Simulation summary

According to a dielectric-dependent hybrid with spin–orbit coupling, LaScO$_3$/LaIn$_{0.25}$Y$_{0.75}$O$_3$ grown on LaInO$_3$(001) (remark: this method failed a lab check: barrier for electrons) has an electron barrier from the first layer into the second of 0.197 eV.